First-principles data

the strontium tin chloride Sr₃SnCl₈ (#6) was studied in r2SCAN+rVV10, where its density equals 3.63 g/cm³, its energy above competing phases equals 9 meV/atom and its cohesive energy equals 4.15 eV/atom.
Within r2SCAN+U, AlCrF6 (Fm-3m) is found to have a density of 3.16 g/cm³ and an energy above competing phases of 28 meV/atom.
In experiments on CaTiO3 (perovskite, orthorhombic, Pnma), the density is 4.01 g/cm³. cubic perovskite calcium titanate was studied in DFT-r2SCAN, where its density equals 3.95 g/cm³, its energy above competing phases equals 66 meV/atom and its cohesive energy equals 6.43 eV/atom.
Cu3Au-type Mn₃Ge was studied in DFT-r2SCAN, where its density equals 7.11 g/cm³, its energy above competing phases equals 23 meV/atom and its states at Fermi level equals 0.55 per eV per atom.